DFT results

low-density a-InGaZnO4 (ρ = 4.75 g/cm³), Ga atom (neighbours O at 1.83, 1.85 and 1.86 Å; H at 1.60 Å; nearest metal Zn at 3.12 Å; 1.6 Å from the defect) at an O vacancy holding one H (charge +1; as H on metal; the missing O was bonded to 2 In, 1 Ga and 1 Zn; nearest metals Zn at 2.1 Å, Ga at 2.2 Å, In at 2.6 Å, In at 2.7 Å and Ga at 3.3 Å); DFT (r2SCAN) (remark: such values missed their lab check; a learned potential made the glass); C_Q (e²qQ/h) of ⁷¹Ga 11.3 MHz; quadrupolar asymmetry 0.67